SrCdSbH (space group P3m1) | DFT (PBEsol) | bulk modulus: 42 GPa
W<sub>2</sub>Ru (space group Cmmm) | r2SCAN meta-GGA | density of states within about 0.2 eV of the Fermi level: 0.748 states/eV per atom | Drude plasma energy (mean over directions): 4.402 eV | resistivity times mean free path, ρλ (mean over directions): 10.96 10⁻¹⁶ Ω m²